{"compound": "zinc blende GaN", "system": "Ir_Ga, 1 in 16", "method": "HSE06 hybrid DFT", "theoretical largest gap near EF [eV]": 0.889, "theoretical energy gap between occupied and unoccupied states [eV]": 0.476, "total spin moment ms of the cell [μB]": 2, "largest single-site spin moment (m_max) [μB]": 1.181, "measured": "undoped GaN (sphalerite, F-43m): band gap 3.27 eV"}